First-principles data

* CH2CH2I adsorbed on Ir(111) precovered with 7.8 Cl per nm², 1.03 nm² cell: rev-vdW-DF2 (remark: this method missed its lab check on clean surfaces; the search may have missed a lower arrangement of the layer) E_form (ref. CH4(g), HI(g), H2(g)) 1.94 eV, change in adsorption energy relative to the clean surface (positive = weaker binding) 1.52 eV
* AlCl2 adsorbed on the Al-terminated Ni2Al3(10-11) surface: optB88-vdW//rev-vdW-DF2 (remark: the same calculation in rev-vdW-DF2 missed its lab check) energy of formation from Al(s), HCl(g) and H2(g) -3.68 eV
* interstitial O near the interface of amorphous Al2O3 on amorphous In3GaZn2O8, 3.6 Å into the amorphous Al2O3 from interface 1, bonded to 1 Al + 1 In + 1 O at charge +1, bonded to 3 Al at charge -2, Fermi level at the VBM of amorphous In3GaZn2O8, against O2 molecules: DFT-r2SCAN (remark: one site in one model; not converged with the cell's size; not checked against measurements) defect formation energy E_f for q = -1 1.96 eV
* Ru(CO)2 adsorbed on Ru/Si-terminated CsCl-type RuSi(110) precovered with 8.2 SiCl per nm², slab area 0.97 × 10⁻¹⁴ cm² per cell: RPBE//rev-vdW-DF2 (remark: the same calculation in rev-vdW-DF2 missed its lab check on clean surfaces; the surface itself rearranges; the layer rearranges into a higher form than its reference, and a lower one may exist; the layer has a lower arrangement that the search missed; the search may have missed a lower arrangement of the layer; the layer is metastable) formation energy (reference phases: Ru(s), CH4(g), H2O(g), H2(g)) 4.96 eV, change in adsorption energy relative to the clean surface (positive = weaker binding) 1.26 eV
* atomic H adsorbed on Ru(10-15) precovered with 1.2 dmbd per nm², 1.69 nm² cell, dmbd: 2,3-dimethylbutadiene: optB88-vdW//rev-vdW-DF2 (remark: the same calculation in rev-vdW-DF2 missed its lab check on clean surfaces) energy of formation from H2(g) -0.65 eV
* SiH2CH3 adsorbed on Si-terminated IrSi(011) (axes b < a < c) precovered with 4.4 PF3 per nm², slab area 1.57 × 10⁻¹⁴ cm² per cell: optB88-vdW//rev-vdW-DF2 (remark: the same calculation in rev-vdW-DF2 missed its lab check on clean surfaces) E_form (ref. CH4(g), SiH4(g), H2(g)) -0.26 eV, change in adsorption energy relative to the clean surface (positive = weaker binding) 0.93 eV
* Ta(CH3O)3 adsorbed on an aluminum-terminated Al3Ta(110) slab precovered with 10.8 oxygen atoms per nm², slab area 1.4 × 10⁻¹⁴ cm² per cell: RPBE//rev-vdW-DF2 (remark: the same calculation in rev-vdW-DF2 missed its lab check on clean surfaces; the surface itself rearranges; the layer rearranges into a lower form than its reference) formation energy (reference phases: Ta(s), CH4(g), H2O(g), H2(g)) 0.49 eV, change in adsorption energy relative to the clean surface (positive = weaker binding) -1.15 eV
* H_i in the interfacial region of SiO2 on Si(110), distance 4.4 Å into a-SiO2 from interface 1, bonding: 1 O (charge +1), 1 Si (charge -1), EF = VBM of Si, referenced to H2 molecules: DFT-r2SCAN (remark: one site in one model; its rebonding leaves an atom further out short of a bond; not checked against measurements) defect formation energy E_f for q = -1 1.53 eV
* adsorbed SiF2N(CH3)2 on Si/Ti-terminated Ti5Si3(0001): r2SCAN+rVV10//rev-vdW-DF2 (remark: the same calculation in rev-vdW-DF2 missed its lab check; run without spin, with rev-vdW-DF2's change with spin added; the program warned about an electronic state) formation energy relative to CH4(g), NH3(g), SiH4(g), HF(g) and H2(g) -3.60 eV
* single C atom bound to the Si-terminated tetragonal WSi2(112) slab already carrying 4.8 Cl adatoms per nm², slab area 1.24 × 10⁻¹⁴ cm² per cell: optB88-vdW//rev-vdW-DF2 (remark: the same calculation in rev-vdW-DF2 missed its lab check on clean surfaces) formation energy w.r.t. CH4(g) + H2(g) 2.22 eV
* Ti(CH3)Cp adsorbed on Si/Ti-terminated C54-TiSi2(131) (axes a < b < c): r2SCAN+rVV10//rev-vdW-DF2 (remark: the same calculation in rev-vdW-DF2 missed its lab check) energy of formation from Ti(s), CH4(g) and H2(g) 3.39 eV
* an O vacancy near the interface of Al2O3 on Si(001), 0.5 Å into the amorphous Al2O3 from interface 2, the lower (001) face of Si against Al2O3, at a site bonded to 1 Al + 1 Si, Fermi level at the VBM of Si, against O2 molecules: HISS (remark: one site in one model; includes a wider rearrangement of the stack; not checked against measurements) defect formation energy E_f for q = +1 5.94 eV
* an O vacancy in amorphous In-Ga-Sn-Zn oxide (In:Ga:Sn:Zn = 2:1:1:2), mean over sites, Fermi level at the conduction band minimum, against ½O2: HSE06 (relaxed in HSE06) (remark: a learned potential made the glass; not checked against measurements; some of its traps are shallow in r2SCAN, and may ionise in a larger cell) E^f (q = 0) 3.47 eV
* Cu(CH3C(O)CHC(CH2)O) adsorbed on Al/Cu-terminated θ-CuAl2(101): rev-vdW-DF2 (remark: this method missed its lab check; some starts fell apart, so it may be short-lived) formation energy (reference phases: Cu(s), CH4(g), H2O(g), H2(g)) 4.11 eV
* cyclo[C(CH3)CH(SiI2)CHCHCH] adsorbed on Sc/Si-terminated ScSi(010) (axes c < a < b): rev-vdW-DF2 (remark: this method missed its lab check; some starts fell apart, so it may be short-lived) E_f (vs. CH4(g), SiH4(g), HI(g), H2(g)) 1.96 eV
* H adatom on the Rh(111) surface with an initial I areal density of 5.0 nm⁻², slab area 1.01 × 10⁻¹⁴ cm² per cell: rev-vdW-DF2 (remark: this method missed its lab check on clean surfaces) energy of formation from H2(g) -0.35 eV, change in adsorption energy relative to the clean surface (positive = weaker binding) 0.17 eV